compound & case & method & remark & E − E(AbbA BaaB) [meV per unit cell] & spacing of the atomic planes bounding the van der Waals gap [Å] \\
\hline
an antiparallel bilayer of GaSe-type GaTe midway between AbbA BaaB and AbbA CbbC stacking & sites lettered from the bottom, anions in capitals & optB86b-vdW & not checked against measurements; sensitive to the choice of valence shells & 17.97 & 3.550 \\
a bilayer of GaSe-type GaInSe2 (Se-In-Ga-Se from the bottom) on GaSe-type GaInSe2 (Se-Ga-In-Se from the bottom) midway between AbbA BaaB and AbbA CbbC stacking & sites lettered from the bottom, anions in capitals & r2SCAN+rVV10 & not checked against measurements & 16.19 & 3.315 \\